Simulation summary

At the r2SCAN with spin–orbit coupling level, electrons in the conduction band of SiNF (Pmn21) shows a Seebeck coefficient at 600 K (doping 1e+18 per cm³) of -654 μV/K, a Seebeck coefficient at 600 K (doping 1e+19 per cm³) of -456 μV/K, a Seebeck coefficient at 600 K (doping 1e+20 per cm³) of -258 μV/K and a Seebeck coefficient at 600 K (doping 1e+21 per cm³) of -79 μV/K. At the HSE06 with spin–orbit coupling level, electrons in the conduction band of Sr3Al2WO9 (P-3m1) shows a Seebeck coefficient at 600 K (doping 1e+18 per cm³) of -715 μV/K, a Seebeck coefficient at 600 K (doping 1e+19 per cm³) of -518 μV/K, a Seebeck coefficient at 600 K (doping 1e+20 per cm³) of -330 μV/K and a Seebeck coefficient at 600 K (doping 1e+21 per cm³) of -178 μV/K. At the r2SCAN with spin–orbit coupling level, electrons in the conduction band of BaS4O13 (C2/c) shows a Seebeck coefficient at 600 K (doping 1e+18 per cm³) of -562 μV/K, a Seebeck coefficient at 600 K (doping 1e+19 per cm³) of -364 μV/K, a Seebeck coefficient at 600 K (doping 1e+20 per cm³) of -178 μV/K and a Seebeck coefficient at 600 K (doping 1e+21 per cm³) of -41 μV/K. At the r2SCAN with spin–orbit coupling level, holes in Ca6TeSe5 (C2/m) shows a Seebeck coefficient at 600 K (doping 1e+18 per cm³) of 576 μV/K, a Seebeck coefficient at 600 K (doping 1e+19 per cm³) of 378 μV/K, a Seebeck coefficient at 600 K (doping 1e+20 per cm³) of 192 μV/K and a Seebeck coefficient at 600 K (doping 1e+21 per cm³) of 62 μV/K. At the r2SCAN with spin–orbit coupling level, valence-band holes in lutetium digermanate (Lu2Ge2O7) (C2/m) (remark: The holes are so heavy that they may hop rather than move in bands, which the calculation assumes) shows a Seebeck coefficient at 600 K (doping 1e+18 per cm³) of 815 μV/K, a Seebeck coefficient at 600 K (doping 1e+19 per cm³) of 616 μV/K, a Seebeck coefficient at 600 K (doping 1e+20 per cm³) of 418 μV/K and a Seebeck coefficient at 600 K (doping 1e+21 per cm³) of 221 μV/K. According to HSE06 with spin–orbit coupling, valence-band holes in monoclinic double perovskite Sr2ScNbO6 has a Seebeck coefficient at 600 K (doping 1e+18 per cm³) of 850 μV/K, a Seebeck coefficient at 600 K (doping 1e+19 per cm³) of 652 μV/K, a Seebeck coefficient at 600 K (doping 1e+20 per cm³) of 454 μV/K and a Seebeck coefficient at 600 K (doping 1e+21 per cm³) of 256 μV/K. According to HSE06 with spin–orbit coupling, electrons in the conduction band of BaVO2(AsO4) (P21/c) (remark: The electrons are so heavy that they may hop rather than move in bands, which the calculation assumes) has a Seebeck coefficient at 600 K (doping 1e+18 per cm³) of -770 μV/K, a Seebeck coefficient at 600 K (doping 1e+19 per cm³) of -571 μV/K, a Seebeck coefficient at 600 K (doping 1e+20 per cm³) of -372 μV/K and a Seebeck coefficient at 600 K (doping 1e+21 per cm³) of -166 μV/K. At the r2SCAN with spin–orbit coupling level, valence-band holes in MgAl2GeN4 (I-42m) shows a Seebeck coefficient at 600 K (doping 1e+18 per cm³) of 856 μV/K, a Seebeck coefficient at 600 K (doping 1e+19 per cm³) of 658 μV/K, a Seebeck coefficient at 600 K (doping 1e+20 per cm³) of 460 μV/K and a Seebeck coefficient at 600 K (doping 1e+21 per cm³) of 266 μV/K. According to r2SCAN with spin–orbit coupling, valence-band holes in ZnZr(SO4)3 (R3c) (remark: The holes are so heavy that they may hop rather than move in bands, which the calculation assumes) has a Seebeck coefficient at 600 K (doping 1e+18 per cm³) of 790 μV/K, a Seebeck coefficient at 600 K (doping 1e+19 per cm³) of 592 μV/K, a Seebeck coefficient at 600 K (doping 1e+20 per cm³) of 393 μV/K and a Seebeck coefficient at 600 K (doping 1e+21 per cm³) of 192 μV/K. According to r2SCAN with spin–orbit coupling, holes in CdGa2SnAs4 (I-42m) (remark: The undoped crystal's own electrons and holes change the coefficient by 10 μV/K or more up to 10¹⁹ per cm³ at 600 K and up to 10¹⁹ at 900 K, and the second set's often at heavier doping and lower temperature too. Those values, of which some even have their sign reversed, hang on the gap, and on giving electrons and holes the same relaxation time. r2SCAN usually makes a gap too narrow. HSE06 gives these bands a gap of 0.57 eV) has a Seebeck coefficient at 600 K (doping 1e+18 per cm³) of 22 μV/K, a Seebeck coefficient at 600 K (doping 1e+19 per cm³) of 335 μV/K, a Seebeck coefficient at 600 K (doping 1e+20 per cm³) of 187 μV/K and a Seebeck coefficient at 600 K (doping 1e+21 per cm³) of 79 μV/K. According to HSE06 with spin–orbit coupling, electrons in RbSrCl3 (Pnma) has a Seebeck coefficient at 600 K (doping 1e+18 per cm³) of -471 μV/K, a Seebeck coefficient at 600 K (doping 1e+19 per cm³) of -276 μV/K and a Seebeck coefficient at 600 K (doping 1e+20 per cm³) of -109 μV/K. According to r2SCAN with spin–orbit coupling, electrons in the conduction band of scheelite-type lutetium vanadate (I41/a) has a Seebeck coefficient at 600 K (doping 1e+18 per cm³) of -724 μV/K, a Seebeck coefficient at 600 K (doping 1e+19 per cm³) of -526 μV/K, a Seebeck coefficient at 600 K (doping 1e+20 per cm³) of -331 μV/K and a Seebeck coefficient at 600 K (doping 1e+21 per cm³) of -159 μV/K. At the HSE06 level, valence-band holes in Ba3Tb2O5Cl2 (I4/mmm) shows a Seebeck coefficient at 600 K (doping 1e+18 per cm³) of 748 μV/K, a Seebeck coefficient at 600 K (doping 1e+19 per cm³) of 550 μV/K, a Seebeck coefficient at 600 K (doping 1e+20 per cm³) of 353 μV/K and a Seebeck coefficient at 600 K (doping 1e+21 per cm³) of 170 μV/K. At the r2SCAN with spin–orbit coupling level, electrons in the conduction band of monoclinic silicon diphosphate (P21/c) shows a Seebeck coefficient at 600 K (doping 1e+18 per cm³) of -503 μV/K, a Seebeck coefficient at 600 K (doping 1e+19 per cm³) of -308 μV/K and a Seebeck coefficient at 600 K (doping 1e+20 per cm³) of -132 μV/K. According to r2SCAN with spin–orbit coupling, electrons in K2LiAlP2 (Ibam) has a Seebeck coefficient at 600 K (doping 1e+18 per cm³) of -590 μV/K, a Seebeck coefficient at 600 K (doping 1e+19 per cm³) of -393 μV/K, a Seebeck coefficient at 600 K (doping 1e+20 per cm³) of -211 μV/K and a Seebeck coefficient at 600 K (doping 1e+21 per cm³) of -104 μV/K. According to HSE06 with spin–orbit coupling, electrons in the conduction band of wurtzite aluminium arsenide has a Seebeck coefficient at 600 K (doping 1e+18 per cm³) of -674 μV/K, a Seebeck coefficient at 600 K (doping 1e+19 per cm³) of -476 μV/K, a Seebeck coefficient at 600 K (doping 1e+20 per cm³) of -281 μV/K and a Seebeck coefficient at 600 K (doping 1e+21 per cm³) of -108 μV/K. According to r2SCAN with spin–orbit coupling, electrons in the conduction band of TbIr3B2 (P6/mmm) (remark: The undoped crystal's own electrons and holes change the coefficient by 10 μV/K or more up to 10²¹ per cm³ at 300 K, up to 10²¹ at 600 K and up to 10²¹ at 900 K, and the second set's often at heavier doping and lower temperature too. Those values hang on the overlap, and on giving electrons and holes the same relaxation time. r2SCAN can close a real gap. In the DFT code and without spin-orbit coupling, HSE06 gives these bands no gap) has a Seebeck coefficient at 600 K (doping 1e+18 per cm³) of -21 μV/K, a Seebeck coefficient at 600 K (doping 1e+19 per cm³) of -21 μV/K, a Seebeck coefficient at 600 K (doping 1e+20 per cm³) of -21 μV/K and a Seebeck coefficient at 600 K (doping 1e+21 per cm³) of -21 μV/K. At the HSE06 with spin–orbit coupling level, electrons in the conduction band of Sr4Hf3O10 (I4/mmm) shows a Seebeck coefficient at 600 K (doping 1e+18 per cm³) of -534 μV/K, a Seebeck coefficient at 600 K (doping 1e+19 per cm³) of -337 μV/K, a Seebeck coefficient at 600 K (doping 1e+20 per cm³) of -154 μV/K and a Seebeck coefficient at 600 K (doping 1e+21 per cm³) of -64 μV/K. At the r2SCAN with spin–orbit coupling level, electrons in AgZn2F5 (Cmcm) shows a Seebeck coefficient at 600 K (doping 1e+18 per cm³) of -486 μV/K, a Seebeck coefficient at 600 K (doping 1e+19 per cm³) of -290 μV/K and a Seebeck coefficient at 600 K (doping 1e+20 per cm³) of -118 μV/K. At the HSE06 with spin–orbit coupling level, electrons in AgPN2 (I-42d) shows a Seebeck coefficient at 600 K (doping 1e+18 per cm³) of -493 μV/K, a Seebeck coefficient at 600 K (doping 1e+19 per cm³) of -298 μV/K and a Seebeck coefficient at 600 K (doping 1e+20 per cm³) of -125 μV/K. At the r2SCAN with spin–orbit coupling level, electrons in chalcopyrite LiInSe2 (I-42d) shows a Seebeck coefficient at 600 K (doping 1e+18 per cm³) of -410 μV/K, a Seebeck coefficient at 600 K (doping 1e+19 per cm³) of -220 μV/K and a Seebeck coefficient at 600 K (doping 1e+20 per cm³) of -77 μV/K. At the r2SCAN with spin–orbit coupling level, electrons in the conduction band of Sr6YGa(BO3)6 (R-3) shows a Seebeck coefficient at 600 K (doping 1e+18 per cm³) of -504 μV/K, a Seebeck coefficient at 600 K (doping 1e+19 per cm³) of -308 μV/K and a Seebeck coefficient at 600 K (doping 1e+20 per cm³) of -132 μV/K. At the r2SCAN with spin–orbit coupling level, valence-band holes in SrLa2F8 (Cm) shows a Seebeck coefficient at 600 K (doping 1e+18 per cm³) of 790 μV/K, a Seebeck coefficient at 600 K (doping 1e+19 per cm³) of 592 μV/K, a Seebeck coefficient at 600 K (doping 1e+20 per cm³) of 394 μV/K and a Seebeck coefficient at 600 K (doping 1e+21 per cm³) of 201 μV/K. According to HSE06 with spin–orbit coupling, valence-band holes in MgTiN2 (R-3m) has a Seebeck coefficient at 600 K (doping 1e+18 per cm³) of 592 μV/K, a Seebeck coefficient at 600 K (doping 1e+19 per cm³) of 395 μV/K, a Seebeck coefficient at 600 K (doping 1e+20 per cm³) of 208 μV/K and a Seebeck coefficient at 600 K (doping 1e+21 per cm³) of 95 μV/K. At the HSE06 level, valence-band holes in M-fergusonite thulium orthoniobate shows a Seebeck coefficient at 600 K (doping 1e+18 per cm³) of 739 μV/K, a Seebeck coefficient at 600 K (doping 1e+19 per cm³) of 541 μV/K, a Seebeck coefficient at 600 K (doping 1e+20 per cm³) of 346 μV/K and a Seebeck coefficient at 600 K (doping 1e+21 per cm³) of 173 μV/K. According to r2SCAN with spin–orbit coupling, holes in Sr3ZnNb2O9 (P-3m1) has a Seebeck coefficient at 600 K (doping 1e+18 per cm³) of 813 μV/K, a Seebeck coefficient at 600 K (doping 1e+19 per cm³) of 615 μV/K, a Seebeck coefficient at 600 K (doping 1e+20 per cm³) of 417 μV/K and a Seebeck coefficient at 600 K (doping 1e+21 per cm³) of 220 μV/K. According to HSE06 with spin–orbit coupling, electrons in the conduction band of BiSiF7 (P21) (remark: The electrons are so heavy that they may hop rather than move in bands, which the calculation assumes) has a Seebeck coefficient at 600 K (doping 1e+18 per cm³) of -776 μV/K, a Seebeck coefficient at 600 K (doping 1e+19 per cm³) of -578 μV/K, a Seebeck coefficient at 600 K (doping 1e+20 per cm³) of -379 μV/K and a Seebeck coefficient at 600 K (doping 1e+21 per cm³) of -182 μV/K. According to HSE06 with spin–orbit coupling, electrons in the conduction band of ReO3-type tungstic oxide has a Seebeck coefficient at 600 K (doping 1e+18 per cm³) of -560 μV/K, a Seebeck coefficient at 600 K (doping 1e+19 per cm³) of -366 μV/K, a Seebeck coefficient at 600 K (doping 1e+20 per cm³) of -206 μV/K and a Seebeck coefficient at 600 K (doping 1e+21 per cm³) of -78 μV/K. At the HSE06 with spin–orbit coupling level, valence-band holes in Rb2As3 (Fmmm) shows a Seebeck coefficient at 600 K (doping 1e+18 per cm³) of 531 μV/K, a Seebeck coefficient at 600 K (doping 1e+19 per cm³) of 335 μV/K, a Seebeck coefficient at 600 K (doping 1e+20 per cm³) of 157 μV/K and a Seebeck coefficient at 600 K (doping 1e+21 per cm³) of 48 μV/K. At the r2SCAN with spin–orbit coupling level, holes in La2Bi2Ti3O12 (Fmm2) shows a Seebeck coefficient at 600 K (doping 1e+18 per cm³) of 806 μV/K, a Seebeck coefficient at 600 K (doping 1e+19 per cm³) of 608 μV/K, a Seebeck coefficient at 600 K (doping 1e+20 per cm³) of 410 μV/K and a Seebeck coefficient at 600 K (doping 1e+21 per cm³) of 220 μV/K. According to HSE06 with spin–orbit coupling, holes in HgIn2S4 (Fd-3m) has a Seebeck coefficient at 600 K (doping 1e+18 per cm³) of 765 μV/K, a Seebeck coefficient at 600 K (doping 1e+19 per cm³) of 566 μV/K, a Seebeck coefficient at 600 K (doping 1e+20 per cm³) of 368 μV/K and a Seebeck coefficient at 600 K (doping 1e+21 per cm³) of 171 μV/K. According to r2SCAN with spin–orbit coupling, valence-band holes in C9H7NaO7 (P-1) has a Seebeck coefficient at 600 K (doping 1e+18 per cm³) of 718 μV/K, a Seebeck coefficient at 600 K (doping 1e+19 per cm³) of 520 μV/K, a Seebeck coefficient at 600 K (doping 1e+20 per cm³) of 320 μV/K and a Seebeck coefficient at 600 K (doping 1e+21 per cm³) of 115 μV/K.